Calculated properties

compound, system, method, remark, "EB(Ge 3d5/2) (adsorbate-free surface E_vac = 0, calibrated to one experimental line) [eV]", ΔBE(Ge 3d5/2) vs. the substrate peak [eV]
bare Ge(100) in the p(2×2) buckled-dimer reconstruction, "surface Ge atom (bonded to 3 Ge, and to Cl of the adsorbate; 0.6 Å below the adsorbate-free surface's top heavy atom; one of 2 alike) beside the adsorbed product of the step HfCl4 → HfCl3* + Cl*, 0.78 nm⁻² coverage", PBEsol ΔSCF on r²SCAN+rVV10 geometries, "its lab check passed, but had no case like this; a 3p hole stands in for the 3d one; the product may have lower forms", 34.12, 0.29